When Ca₂Ni₃Sn (space group No. 166) is calculated with r2SCAN, the DOS at the Fermi level (SOC included) is 0.58 per eV per atom.
We ran r2SCAN on CrTi₃Te₆ (space group No. 148) and found that its DOS at the Fermi level (SOC included) is 0.59 per eV per atom.